Relaxed structures from a DFT study of Hf on Al's site next to interstitial H in Al2O3 (R-3c)

They can include metastable forms and reference structures, such as a clean host or a free molecule. Learned potentials proposed many of the starting structures, and made any amorphous part.

A periodic cell (Al75HHfO114), relaxed in DD-r2SCAN (32.2% exact exchange):
191
Lattice="4.7188 10.8976 -4.2966 7.0782 -9.5354 -4.2966 -11.797 -1.3622 -4.2966" pbc="T T T"
O -0.724 -1.471 -11.816
O 1.628 0.11 -11.82
O -0.917 1.364 -11.814
Al -0.002 0.002 -10.983
Al 0.001 -2.719 -10.507
Al -2.362 1.359 -10.497
Al 2.356 1.362 -10.5
O -1.633 -5.329 -9.67
O -3.807 -4.089 -9.668
O 0.915 -4.079 -9.669
O -1.633 -2.833 -9.678
O 3.085 -2.82 -9.674
O -4.001 -1.257 -9.651
O 0.731 -1.253 -9.671
O 5.438 -1.258 -9.654
O -1.428 -0.004 -9.681
O 3.274 0.001 -9.665
O -3.99 1.25 -9.651
O 0.727 1.249 -9.666
O 5.442 1.247 -9.663
O -1.635 2.834 -9.668
O 3.084 2.832 -9.664
O -3.809 4.089 -9.678
O 0.914 4.069 -9.667
O -1.648 5.337 -9.67
Al -2.356 -1.36 -8.859
Al -4.724 2.726 -8.859
Al -4.726 -5.447 -8.83
Al 0.006 -5.44 -8.832
Al 2.364 -1.359 -8.832
Al 7.079 -1.36 -8.823
Al 0.001 2.717 -8.83
Al 4.72 2.722 -8.823
Al -2.371 6.811 -8.832
Al -4.726 -8.175 -8.352
Al -2.355 -4.096 -8.364
Al 2.367 -4.084 -8.361
Al 0.01 -0.007 -8.363
Al -2.355 4.095 -8.364
Al 2.363 4.081 -8.352
Al -4.726 8.179 -8.361
Al 4.725 -0.002 -8.346
Al 9.435 0.007 -8.346
Al -4.719 0 -8.217
O -5.684 -1.462 -7.563
O -2.971 -0.105 -7.563
O -5.503 1.566 -7.563
O -0.937 -9.536 -7.501
O -3.093 -8.283 -7.512
O -5.45 -6.709 -7.515
O -0.743 -6.683 -7.511
O -3.278 -5.456 -7.524
O 1.447 -5.448 -7.524
O -5.452 -4.22 -7.522
O -0.717 -4.202 -7.524
O 4 -4.191 -7.523
O -3.07 -2.628 -7.541
O 1.65 -2.619 -7.523
O 6.358 -2.613 -7.518
O -0.876 -1.388 -7.526
O 3.806 -1.362 -7.519
O 8.523 -1.358 -7.517
O 1.641 -0.114 -7.522
O 6.357 -0.108 -7.507
O -0.698 1.475 -7.522
O 3.999 1.47 -7.517
O 8.71 1.473 -7.507
O -3.269 2.742 -7.541
O 1.456 2.722 -7.515
O 6.165 2.721 -7.507
O -5.44 4.022 -7.526
O -0.716 3.975 -7.524
O 3.995 3.973 -7.518
O 8.71 3.974 -7.517
O 1.641 5.549 -7.512
O -7.801 5.565 -7.522
O -3.082 5.566 -7.524
O -5.636 6.825 -7.523
O -0.921 6.785 -7.511
O -3.084 8.064 -7.524
Al -7.089 -6.815 -6.686
Al -2.374 -6.811 -6.674
Al 2.356 -6.797 -6.667
Al -4.707 -2.779 -6.697
Al 0.029 -2.747 -6.687
Al 4.72 -2.725 -6.686
Al 9.439 -2.714 -6.686
Al -7.131 1.378 -6.697
Al -2.319 1.399 -6.697
Al 2.368 1.355 -6.686
Al 0.006 5.436 -6.674
Al 4.717 5.447 -6.686
Al -4.715 5.485 -6.687
Al -2.371 9.526 -6.667
Al 7.078 1.362 -6.631
H -4.719 0 -6.446
Al -7.146 -1.409 -6.256
Al -2.286 -1.397 -6.256
Al -4.727 2.805 -6.256
Al 2.359 -9.536 -6.19
Al -4.73 -5.484 -6.208
Al -0.004 -5.454 -6.204
Al 4.72 -5.446 -6.204
Al 2.363 -1.367 -6.211
Al 7.076 -1.359 -6.2
Al 0.035 2.733 -6.208
Al 4.722 2.724 -6.2
Al -9.463 2.751 -6.208
Al -2.354 6.81 -6.204
Al 2.36 6.808 -6.204
Al 7.072 6.809 -6.211
O 3.077 -8.061 -5.366
O 0.91 -6.805 -5.358
O 5.629 -6.813 -5.368
O -1.637 -5.567 -5.369
O 3.082 -5.561 -5.368
O 7.785 -5.552 -5.37
O -4.005 -4.053 -5.358
O -8.723 -3.979 -5.372
O 0.733 -3.987 -5.377
O 5.437 -3.979 -5.369
O -1.417 -2.751 -5.379
O -6.157 -2.716 -5.367
O 3.268 -2.732 -5.374
O -3.862 -1.691 -5.359
O -8.752 -1.485 -5.379
O 0.728 -1.478 -5.372
O 5.429 -1.487 -5.385
O -6.613 0.103 -5.359
O -1.648 0.113 -5.367
O 3.081 0.105 -5.381
O -8.586 1.408 -5.358
O 0.92 1.354 -5.373
O 5.63 1.368 -5.354
O -3.684 1.588 -5.359
O -6.353 2.603 -5.367
O -1.566 2.644 -5.358
O 3.081 2.616 -5.372
O -3.989 4.235 -5.379
O 0.736 4.206 -5.37
O 5.435 4.214 -5.385
O -1.44 5.452 -5.369
O 3.272 5.453 -5.369
O 0.723 6.704 -5.368
O 5.437 6.708 -5.374
O 3.08 8.284 -5.368
O 0.917 9.538 -5.366
Hf -4.719 0 -4.735
Al 4.719 -0.005 -4.562
Al 4.715 -8.174 -4.527
Al -2.353 -4.101 -4.536
Al 2.36 -4.093 -4.535
Al -9.454 0.001 -4.536
Al 0.005 -0.01 -4.536
Al -2.351 4.1 -4.536
Al 2.364 4.091 -4.534
Al 4.712 8.176 -4.535
Al -0.002 -2.733 -4.064
Al 4.707 -2.73 -4.066
Al 2.349 1.362 -4.068
Al 0.002 5.455 -4.055
Al 4.719 5.461 -4.066
Al 2.354 -6.817 -4.049
Al -4.703 -2.809 -4.034
Al -7.16 1.39 -4.034
Al -2.295 1.419 -4.034
O 1.635 -5.34 -3.222
O -0.911 -4.094 -3.226
O 3.799 -4.09 -3.226
O -3.071 -2.855 -3.205
O 1.625 -2.845 -3.226
O -5.439 -1.322 -3.184
O -0.724 -1.254 -3.227
O 3.955 -1.273 -3.229
O -3.215 0.037 -3.184
O 1.438 -0.003 -3.227
O 3.977 1.247 -3.244
O -5.504 1.283 -3.184
O -0.698 1.259 -3.214
O 1.633 2.841 -3.227
O -3.072 2.854 -3.204
O -0.908 4.095 -3.216
O 3.79 4.107 -3.225
O 1.633 5.349 -3.219
Al -2.347 -1.367 -2.371
Al 2.325 -1.377 -2.391
Al 0.007 2.736 -2.378
Al -0.003 0.005 -1.907
O 0.899 -1.367 -1.08
O -1.63 -0.11 -1.061
O 0.716 1.476 -1.072

A periodic cell (Al75HHfO114, charge -1, net moment 1 μB), relaxed in DD-r2SCAN (32.2% exact exchange):
191
Lattice="4.7188 10.8976 -4.2966 7.0782 -9.5354 -4.2966 -11.797 -1.3622 -4.2966" pbc="T T T"
O -0.729 -1.472 -11.812
O 1.628 0.108 -11.835
O -0.937 1.367 -11.798
Al 0.005 0.003 -10.99
Al 2.36 1.361 -10.58
Al 0.011 -2.721 -10.502
Al -2.357 1.36 -10.5
O -1.628 -5.313 -9.661
O -3.801 -4.076 -9.656
O 0.919 -4.085 -9.664
O -1.628 -2.826 -9.67
O 3.082 -2.836 -9.668
O -3.978 -1.252 -9.678
O 0.727 -1.253 -9.671
O 5.443 -1.252 -9.669
O -1.442 -0.003 -9.67
O 3.272 0.002 -9.686
O 0.727 1.25 -9.685
O -3.984 1.253 -9.664
O 5.439 1.253 -9.67
O -1.636 2.836 -9.667
O 3.08 2.831 -9.685
O -3.802 4.078 -9.666
O 0.913 4.082 -9.668
O -1.637 5.335 -9.662
Al -4.724 -5.437 -8.815
Al 0.011 -5.448 -8.825
Al -2.352 -1.36 -8.832
Al 2.365 -1.355 -8.843
Al 7.071 -1.362 -8.83
Al -4.709 2.722 -8.826
Al 0.005 2.714 -8.841
Al 4.709 2.723 -8.842
Al -2.366 6.806 -8.829
Al -2.351 -4.089 -8.354
Al 2.359 -4.08 -8.356
Al -4.709 -0.004 -8.351
Al 0.006 0.001 -8.364
Al 4.716 0.002 -8.366
Al 9.434 0.006 -8.356
Al -2.351 4.087 -8.355
Al 2.36 4.078 -8.363
Al -4.722 -8.174 -8.325
Al -4.715 8.169 -8.338
O -0.908 -9.543 -7.535
O -3.079 -8.276 -7.534
O -5.45 -6.703 -7.499
O -0.707 -6.685 -7.503
O -3.268 -5.445 -7.512
O 1.452 -5.441 -7.515
O -5.439 -4.213 -7.514
O -0.716 -4.194 -7.52
O 3.985 -4.186 -7.513
O -3.061 -2.624 -7.516
O 1.636 -2.616 -7.523
O 6.356 -2.609 -7.52
O -5.544 -1.421 -7.535
O -0.909 -1.361 -7.523
O 3.811 -1.375 -7.543
O 8.52 -1.342 -7.517
O -3.075 -0.114 -7.522
O 1.645 -0.116 -7.534
O 6.353 -0.11 -7.524
O -5.389 1.495 -7.51
O -0.737 1.473 -7.545
O 3.998 1.476 -7.535
O 8.708 1.475 -7.521
O -3.254 2.733 -7.513
O 1.442 2.718 -7.531
O 6.167 2.723 -7.523
O -5.433 3.983 -7.52
O -0.72 3.975 -7.521
O 4.006 3.985 -7.544
O 8.703 3.978 -7.514
O -3.078 5.55 -7.515
O 1.637 5.549 -7.519
O -7.789 5.564 -7.515
O -5.629 6.807 -7.507
O -0.913 6.801 -7.519
O -3.075 8.037 -7.5
Al -7.084 -6.815 -6.677
Al -2.357 -6.818 -6.69
Al 2.354 -6.806 -6.679
Al -4.691 -2.754 -6.679
Al -0.001 -2.728 -6.682
Al 4.722 -2.717 -6.684
Al 9.448 -2.687 -6.681
Al -2.356 1.357 -6.687
Al 2.364 1.361 -6.683
Al 7.081 1.36 -6.684
Al -0.001 5.446 -6.681
Al 4.713 5.446 -6.685
Al -4.713 5.45 -6.68
Al -2.366 9.534 -6.693
Al -7.017 1.404 -6.65
Al 2.347 -9.527 -6.204
Al -4.721 -5.462 -6.201
Al -0.003 -5.45 -6.203
Al 4.691 -5.426 -6.202
Al -7.028 -1.366 -6.209
Al -2.364 -1.374 -6.212
Al 2.361 -1.374 -6.224
Al 7.088 -1.36 -6.21
Al -4.686 2.737 -6.205
Al -0.008 2.72 -6.221
Al 4.735 2.729 -6.222
Al -9.457 2.776 -6.188
Al -2.357 6.811 -6.206
Al 2.353 6.811 -6.208
Al 7.072 6.793 -6.205
O 3.077 -8.059 -5.367
O 0.913 -6.812 -5.372
O 5.585 -6.781 -5.36
O -1.64 -5.561 -5.371
O 3.067 -5.553 -5.368
O -8.719 -4.02 -5.366
O -3.992 -3.991 -5.372
O 0.717 -3.986 -5.366
O 5.436 -3.97 -5.364
O -6.144 -2.742 -5.367
O -1.455 -2.741 -5.38
O 3.27 -2.728 -5.371
O -3.986 -1.482 -5.359
O 0.706 -1.5 -5.394
O 5.459 -1.487 -5.379
O -1.665 0.102 -5.379
O 3.152 0.065 -5.434
O 0.834 1.305 -5.447
O -3.797 1.365 -5.365
O 5.665 1.358 -5.394
O -6.31 2.638 -5.366
O -1.639 2.617 -5.369
O 3.102 2.685 -5.438
O -3.985 4.207 -5.368
O 0.712 4.207 -5.382
O 5.451 4.197 -5.371
O -1.448 5.453 -5.366
O 3.277 5.462 -5.375
O 0.716 6.706 -5.376
O 5.437 6.695 -5.367
O 3.067 8.277 -5.359
O 0.897 9.535 -5.373
O 7.78 -5.537 -5.324
O -8.631 -1.591 -5.303
O -6.33 0.117 -5.338
O -8.464 1.478 -5.317
Al -9.44 -0.006 -4.743
Al -0.056 -0.05 -4.556
Al 4.709 -8.165 -4.528
Al -2.362 -4.096 -4.533
Al 2.35 -4.085 -4.527
Al -4.709 -0.001 -4.524
Al 4.777 -0.018 -4.541
Al -2.356 4.094 -4.528
Al 2.346 4.127 -4.546
Al 4.713 8.167 -4.526
Al 2.353 -6.813 -4.058
Al -4.728 -2.733 -4.06
Al -0.012 -2.73 -4.05
Al 4.719 -2.735 -4.058
Al -2.366 1.37 -4.058
Al 4.725 5.447 -4.059
Al 0.003 5.456 -4.05
Al -7.08 1.363 -4.036
Hf 2.346 1.347 -3.861
O 1.633 -5.351 -3.217
O -0.922 -4.093 -3.222
O 3.805 -4.097 -3.224
O -3.107 -2.856 -3.217
O 1.633 -2.869 -3.216
O -5.441 -1.258 -3.218
O -0.84 -1.303 -3.241
O 4.023 -1.264 -3.222
O 1.236 -0.267 -3.226
O -3.288 0.008 -3.217
O -5.442 1.259 -3.208
O -0.731 1.257 -3.225
O 4.318 1.266 -3.225
O -3.092 2.841 -3.223
O 1.502 3.091 -3.176
O -0.948 4.114 -3.21
O 3.806 4.088 -3.226
O 1.647 5.433 -3.233
Al -2.411 -1.38 -2.384
Al 2.371 -1.387 -2.371
Al -0.066 2.756 -2.335
H 2.366 1.32 -2.12
Al -0.053 -0.045 -1.906
O -1.671 -0.117 -1.069
O 0.902 -1.379 -1.042
O 0.582 1.468 -1.02

A periodic cell (Al75HHfO114, charge +2), relaxed in r2SCAN:
191
Lattice="4.7594 10.9914 -4.332 7.1392 -9.6175 -4.332 -11.8986 -1.3739 -4.332" pbc="T T T"
O -0.706 -1.487 -11.901
O 1.66 0.109 -11.906
O -0.93 1.359 -11.913
Al 0.01 -0.002 -11.067
Al 0.009 -2.747 -10.583
Al -2.373 1.372 -10.581
Al 2.358 1.39 -10.586
O -1.654 -5.384 -9.753
O -3.834 -4.137 -9.75
O 0.928 -4.122 -9.751
O -1.644 -2.864 -9.764
O -1.455 -0.009 -9.754
O -4.031 1.262 -9.754
O -1.652 2.862 -9.752
O -3.836 4.129 -9.751
O 0.914 4.1 -9.751
O 3.111 -2.857 -9.746
O -4.032 -1.254 -9.745
O 0.74 -1.265 -9.745
O 3.319 -0.011 -9.738
O 0.729 1.256 -9.743
O 5.458 1.257 -9.697
O 3.103 2.862 -9.741
O -1.639 5.4 -9.744
Al -2.336 6.952 -8.956
Al -4.77 -5.5 -8.927
Al 0.001 -5.486 -8.908
Al -2.377 -1.388 -8.925
Al 2.379 -1.383 -8.899
Al -0.006 2.737 -8.907
Al -4.753 2.751 -8.915
Al 4.743 2.778 -8.887
Al 7.13 -1.376 -8.676
Al -4.769 -8.257 -8.423
Al -2.377 -4.139 -8.424
Al 2.381 -4.128 -8.426
Al -4.755 0.005 -8.429
Al 0.011 -0.007 -8.429
Al 9.571 -0.009 -8.384
Al 4.73 0.055 -8.372
Al -2.385 4.14 -8.437
Al 2.374 4.128 -8.422
Al -4.754 8.242 -8.432
O -0.937 -9.6 -7.576
O -3.122 -8.356 -7.576
O -5.513 -6.78 -7.596
O -0.746 -6.74 -7.571
O -3.312 -5.517 -7.589
O 1.454 -5.494 -7.586
O -5.486 -4.251 -7.596
O -0.723 -4.237 -7.587
O 4.033 -4.24 -7.589
O -3.101 -2.67 -7.624
O 6.417 -2.656 -7.554
O 1.67 -2.638 -7.585
O -5.684 -1.351 -7.589
O -0.895 -1.393 -7.594
O 3.868 -1.374 -7.604
O 8.602 -1.357 -7.555
O -3.088 -0.103 -7.604
O 1.661 -0.113 -7.586
O 6.384 -0.113 -7.553
O -5.494 1.479 -7.564
O -0.718 1.477 -7.585
O 4.011 1.511 -7.563
O 8.771 1.457 -7.605
O -3.302 2.757 -7.597
O 1.451 2.758 -7.571
O 6.208 2.752 -7.577
O -5.489 4.013 -7.584
O -0.738 3.992 -7.585
O 4.024 4.023 -7.575
O 8.783 3.996 -7.577
O -7.863 5.609 -7.584
O -3.097 5.618 -7.58
O 1.651 5.621 -7.569
O -0.86 6.84 -7.581
O -5.671 6.871 -7.584
O -3.088 8.134 -7.579
Al -7.182 1.387 -6.76
Al -2.364 1.386 -6.768
Al -4.765 5.498 -6.751
Al 0.016 8.225 -6.83
Al -7.164 -6.88 -6.744
Al -2.388 -6.87 -6.733
Al 2.368 -6.845 -6.734
Al -4.785 -2.756 -6.718
Al 0.032 -2.772 -6.748
Al 4.744 -2.76 -6.729
Al 9.534 -2.75 -6.732
Al 2.368 1.38 -6.733
Al 7.133 1.39 -6.731
Al 0.007 5.41 -6.738
Al 4.782 5.491 -6.74
Al -2.472 9.642 -6.718
Al -4.788 -5.592 -6.33
Al -0.011 -5.494 -6.251
Al 4.754 -5.505 -6.251
Al -7.214 -1.413 -6.32
Al -2.284 -1.405 -6.329
Al 2.381 -1.369 -6.254
Al 0.004 2.732 -6.256
Al -9.54 2.756 -6.252
Al -4.772 2.78 -6.281
Al -2.424 6.806 -6.27
Al 7.145 6.88 -6.255
Al 2.327 -9.546 -6.197
Al 4.748 2.758 -6.243
Al 2.455 6.866 -6.245
Al 7.137 -1.377 -6.144
O -3.869 -1.625 -5.566
O -6.256 -2.717 -5.522
O 0.702 6.896 -5.506
O -1.52 8.286 -5.507
O 0.818 9.525 -5.494
O 3.103 -8.128 -5.396
O 0.915 -6.86 -5.403
O 5.672 -6.883 -5.415
O -1.662 -5.598 -5.405
O 3.108 -5.612 -5.415
O 7.851 -5.606 -5.423
O -4.029 -4.142 -5.436
O -8.786 -4 -5.419
O 0.742 -4.017 -5.419
O 5.48 -4.014 -5.423
O -1.432 -2.769 -5.415
O 3.302 -2.749 -5.427
O -8.821 -1.484 -5.422
O 0.734 -1.488 -5.421
O 5.48 -1.485 -5.402
O -6.568 0.109 -5.448
O -1.652 0.108 -5.415
O 3.104 0.119 -5.434
O -8.634 1.399 -5.408
O -3.798 1.438 -5.44
O 0.918 1.375 -5.413
O 5.678 1.382 -5.421
O -6.416 2.628 -5.409
O -1.632 2.641 -5.411
O 3.096 2.649 -5.411
O -4.029 4.241 -5.424
O 5.488 4.235 -5.408
O 0.727 4.262 -5.412
O -1.443 5.488 -5.407
O 3.304 5.498 -5.407
O 5.492 6.758 -5.416
O 3.115 8.366 -5.386
H -4.629 -4.009 -4.669
Hf -4.757 -0.188 -4.697
Al 4.755 -8.244 -4.562
Al -2.357 -4.103 -4.551
Al 2.388 -4.125 -4.576
Al -9.531 0.003 -4.577
Al 0.006 -0.007 -4.577
Al 4.746 0.017 -4.591
Al -2.394 4.112 -4.573
Al 2.382 4.127 -4.567
Al 4.783 8.239 -4.563
Al 2.373 -6.866 -4.081
Al 0.022 -2.752 -4.104
Al 4.754 -2.746 -4.084
Al -7.19 1.418 -4.077
Al -2.339 1.398 -4.083
Al 2.364 1.382 -4.095
Al -0.035 5.455 -4.058
Al 4.762 5.5 -4.09
O 3.837 -4.122 -3.252
O 1.652 -2.864 -3.253
O -0.706 -1.267 -3.253
O 3.99 -1.255 -3.291
O 1.452 0.005 -3.253
O 4.007 1.27 -3.273
O -3.119 2.851 -3.251
O 1.637 2.873 -3.253
O 3.822 4.137 -3.25
O 1.633 5.414 -3.275
O 1.658 -5.383 -3.246
O -0.911 -4.116 -3.24
O -3.08 -2.839 -3.195
O -3.268 0.01 -3.193
O -5.541 1.277 -3.194
O -0.723 1.256 -3.238
O -0.936 4.102 -3.242
O -5.538 -1.283 -3.117
Al 2.358 -1.38 -2.417
Al -2.297 -1.349 -2.394
Al -0.003 2.742 -2.398
Al 0.018 0.005 -1.92
O 0.915 -1.377 -1.084
O -1.665 -0.132 -1.07
O 0.72 1.485 -1.077

A periodic cell (Al75HHfO114, charge -1, net moment 1 μB), relaxed in r2SCAN:
191
Lattice="4.7594 10.9914 -4.332 7.1392 -9.6175 -4.332 -11.8986 -1.3739 -4.332" pbc="T T T"
O -0.735 -1.484 -11.91
O 1.642 0.109 -11.933
O -0.946 1.379 -11.895
Al 0.005 0.004 -11.082
Al 2.381 1.372 -10.664
Al 0.011 -2.745 -10.588
Al -2.377 1.372 -10.584
O -1.642 -2.851 -9.75
O -4.012 -1.263 -9.758
O 0.733 -1.263 -9.751
O 3.301 0.002 -9.765
O 0.733 1.261 -9.764
O 3.106 2.855 -9.763
O -1.641 -5.36 -9.741
O -3.833 -4.112 -9.737
O 0.927 -4.12 -9.744
O 3.109 -2.86 -9.748
O 5.49 -1.263 -9.748
O -1.454 -0.003 -9.749
O -4.019 1.265 -9.743
O 5.486 1.264 -9.748
O -1.651 2.86 -9.746
O -3.835 4.116 -9.746
O 0.921 4.116 -9.746
O -1.651 5.382 -9.741
Al -4.762 -5.486 -8.89
Al 0.012 -5.494 -8.9
Al -2.371 -1.372 -8.908
Al 2.386 -1.366 -8.918
Al 7.132 -1.374 -8.906
Al -4.749 2.748 -8.902
Al 0.005 2.737 -8.913
Al 4.749 2.746 -8.915
Al -2.386 6.866 -8.906
Al -4.762 -8.244 -8.392
Al -2.371 -4.125 -8.421
Al 2.38 -4.115 -8.423
Al -4.748 -0.002 -8.419
Al 0.007 0 -8.431
Al 4.757 0.002 -8.432
Al 9.515 0.006 -8.422
Al -2.37 4.123 -8.422
Al 2.38 4.112 -8.428
Al -4.754 8.239 -8.409
O -0.915 -9.623 -7.593
O -3.106 -8.348 -7.596
O -5.496 -6.761 -7.561
O -0.713 -6.743 -7.564
O -3.295 -5.494 -7.574
O 1.464 -5.487 -7.577
O -5.481 -4.251 -7.578
O -0.723 -4.231 -7.582
O 4.02 -4.222 -7.575
O -3.089 -2.646 -7.579
O 1.65 -2.639 -7.585
O 6.412 -2.633 -7.582
O -5.593 -1.429 -7.597
O -0.918 -1.373 -7.585
O 3.844 -1.387 -7.605
O 8.594 -1.356 -7.579
O -3.102 -0.115 -7.585
O 1.659 -0.117 -7.594
O 6.408 -0.112 -7.586
O -5.434 1.511 -7.573
O -0.742 1.485 -7.605
O 4.033 1.488 -7.594
O 8.783 1.488 -7.583
O 1.456 2.74 -7.588
O 6.22 2.747 -7.584
O -3.281 2.758 -7.575
O -5.479 4.019 -7.583
O -0.725 4.008 -7.582
O 4.04 4.018 -7.603
O 8.778 4.012 -7.576
O -7.857 5.612 -7.578
O -3.105 5.598 -7.577
O 1.651 5.596 -7.58
O -5.678 6.867 -7.571
O -0.921 6.859 -7.581
O -3.101 8.106 -7.56
Al -2.387 9.616 -6.75
Al -7.146 -6.874 -6.734
Al -2.377 -6.877 -6.746
Al 2.373 -6.864 -6.735
Al -4.732 -2.777 -6.737
Al -0.002 -2.751 -6.739
Al 4.764 -2.74 -6.742
Al 9.53 -2.713 -6.739
Al -7.073 1.422 -6.706
Al -2.377 1.369 -6.744
Al 2.385 1.372 -6.733
Al 7.142 1.371 -6.741
Al -4.754 5.499 -6.739
Al 0 5.492 -6.738
Al 4.755 5.493 -6.741
Al 2.366 -9.609 -6.253
Al -4.761 -5.51 -6.25
Al -0.004 -5.496 -6.252
Al 4.731 -5.473 -6.252
Al -7.089 -1.376 -6.259
Al -2.387 -1.387 -6.262
Al 2.381 -1.388 -6.274
Al 7.151 -1.373 -6.26
Al -0.007 2.741 -6.267
Al -4.725 2.763 -6.255
Al 4.776 2.752 -6.27
Al -2.377 6.869 -6.256
Al 2.374 6.868 -6.256
Al 7.133 6.86 -6.255
Al -9.538 2.798 -6.237
O 3.178 0.062 -5.476
O 0.846 1.317 -5.482
O 3.132 2.697 -5.474
O 3.102 -8.128 -5.411
O 0.92 -6.87 -5.415
O 5.633 -6.839 -5.404
O -1.654 -5.61 -5.414
O 3.093 -5.6 -5.412
O 7.848 -5.586 -5.369
O -8.793 -4.048 -5.412
O -4.026 -4.025 -5.417
O 0.723 -4.019 -5.41
O 5.485 -4.005 -5.409
O -6.195 -2.764 -5.411
O -1.468 -2.765 -5.425
O 3.3 -2.751 -5.416
O -4.021 -1.494 -5.404
O 0.71 -1.512 -5.44
O 5.509 -1.501 -5.425
O -6.385 0.119 -5.383
O -1.683 0.104 -5.426
O -3.832 1.378 -5.409
O 5.715 1.368 -5.438
O -8.537 1.487 -5.362
O -1.653 2.64 -5.414
O -6.365 2.662 -5.41
O -4.019 4.244 -5.412
O 0.72 4.24 -5.424
O 5.499 4.234 -5.415
O -1.459 5.5 -5.411
O 3.304 5.505 -5.419
O 0.723 6.761 -5.419
O 5.483 6.755 -5.413
O 3.093 8.348 -5.402
O 0.903 9.616 -5.418
O -8.698 -1.603 -5.338
Al -9.522 -0.008 -4.783
Al 4.748 -8.234 -4.566
Al -2.383 -4.131 -4.572
Al 2.37 -4.118 -4.566
Al -4.751 -0.002 -4.563
Al -0.065 -0.047 -4.6
Al 4.819 -0.022 -4.581
Al -2.375 4.13 -4.567
Al 2.369 4.152 -4.583
Al 4.755 8.241 -4.569
Al 2.372 -6.869 -4.089
Al -4.77 -2.757 -4.091
Al -0.014 -2.752 -4.081
Al 4.764 -2.763 -4.09
Al -7.143 1.373 -4.067
Al -2.392 1.384 -4.088
Al 0.005 5.502 -4.082
Al 4.765 5.496 -4.092
Hf 2.375 1.339 -3.883
O 3.838 -4.132 -3.252
O -0.854 -1.316 -3.269
O 1.221 -0.254 -3.262
O 4.354 1.288 -3.256
O 3.839 4.124 -3.251
O 1.661 5.471 -3.257
O 1.646 -5.392 -3.244
O -0.93 -4.129 -3.248
O -3.136 -2.883 -3.243
O 1.649 -2.882 -3.246
O -5.489 -1.268 -3.245
O 4.074 -1.281 -3.247
O -3.32 0.008 -3.244
O -5.49 1.27 -3.235
O -0.75 1.271 -3.25
O -3.122 2.868 -3.249
O 1.525 3.1 -3.2
O -0.953 4.147 -3.238
Al -2.437 -1.394 -2.407
Al 2.395 -1.375 -2.407
Al -0.066 2.777 -2.359
H 2.386 1.317 -2.137
Al -0.063 -0.042 -1.921
O 0.911 -1.384 -1.056
O -1.689 -0.118 -1.077
O 0.587 1.481 -1.03
